Simulation summary

| Formula | Symmetry | Case | measured | Theory | Calculated VBM–CBM gap [eV] |
|---|---|---|---|---|---|
| K2NbBr2I4 | No. 139 | - | - | vdW-DF3-opt2 | 0.00 |
| KAlTe2 | No. 84 | -1.5% biaxial strain parallel to (001) | - | evGW0@PBEsol | 3.55 |
| MnCo4Pt | P2/m | +3% uniaxial strain along [100] | - | PBEsol | 0.00 |
| Sn2H2Cl4 | P21/c | - | - | HSE06 | 4.39 |
| Ta2W6NbCr | Amm2 | - | - | PBEsol | 0.00 |
| Cd6SnO8 | No. 225 | at a pressure of 2 GPa | - | PBEsol | 0.00 |
| Te2AsPCl2 | No. 8 | - | - | LDA | 0.66 |
| Ga2Al3BN6 | R3 | - | - | HSE12s | 4.94 |
| Sr2Ge3Se8 | No. 12 | at a pressure of 2 GPa | - | HSE06 | 0.49 |
| MoPd7 | No. 139 | -0.75% biaxial strain parallel to (100) | - | HSE06 | 0.00 |
| delafossite YCuO2 | R-3m | +3% biaxial strain in the (0001) plane | unstrained YCuO2 (phase not stated): optical gap = 3.5 eV | r2SCAN | 2.86 |
| Sn3HfSSe7 | No. 8 | +1% [010] uniaxial strain | - | GW (G0W0 from r2SCAN) | 0.61 |
| ordered Si2.5Ge0.5C2 | No. 44 | -1% [100] uniaxial strain | - | PBEsol | 0.00 |
| TaMoCo5Cu | No. 123 | - | - | r2SCAN+rVV10 | 0.00 |
| UPt4B | P6/mmm | - | - | HSEsol | 0.00 |
| Cs4MgCdSn2 | C2/m | C2/m order with 100% unlike pairs | - | HSE06 | 0.72 |
| Ca2AlNbO6 | C2/m | - | - | HSE06 | 4.89 |
| SrPdP6 | C2/m | - | - | r2SCAN | 0.27 |
| CsAlS2 | No. 15 | -2.25% [010] uniaxial strain | - | PBE0-1/3 | 5.85 |
| Al5GaP5As | No. 25 | under +2.25% shear between [001] and [010] | - | HSE06 | 2.03 |
| MoSeTe | No. 2 | - | - | rev-vdW-DF2 | 0.00 |
| PtNi2CuTi4 | No. 99 | - | - | HSE06 | 0.00 |
| C6H8As2O4S | P21/m | - | - | HSE12 | 1.98 |
| In3Al3Se2Te4 | Cm | +0.5% biaxial strain in the (001) plane | - | r2SCAN+D3(BJ) | 1.55 |